Computed values

compound	symmetry	system	method	result
magnesium metagermanate	P2_1/m	uniaxial strain ε = +1.5% along [010]	DFT-r2SCAN	hole effective mass m_h* harmonically averaged over directions 3.135 mₑ
Sc4AlN5	I4/m	-	DFT-PBEsol	mean atomic volume 10.7 Å^3/atom